DFT results

SiH2OH* → SiHOH* + H* on Ru(10-11) was studied in rev-vdW-DF2, where its ν_imag of the transition state (magnitude, slab frozen) equals 120 cm⁻¹, its net charge on the adsorbate at the saddle point (Bader partitioning) equals 0.26 e and its zero-point energy correction to the forward activation energy equals -0.02 eV.